Simulation summary

Task: estimate the DFT-r2SCAN result for Sc$_{2}$InN (P6$_{3}$/mmc, #194).
Answer: heat of formation -1.35 eV per atom

Task: estimate the TM result for ZrMo$_{2}$O$_{8}$ (Pmn2$_{1}$, #31) (remark: doubtful: it includes the strain energy of another functional's geometry).
Answer: heat of formation -2.33 eV per atom

Task: estimate the PET-OMAD-S (machine-learned potential) result for TaNb$_{2}$Si$_{2}$Ge$_{4}$ (P1, #1).
Answer: heat of formation -0.47 eV per atom

Task: estimate the DFT-PBEsol result for HfNi$_{6}$Ge$_{6}$ (P6/mmm, #191).
Answer: heat of formation -0.42 eV per atom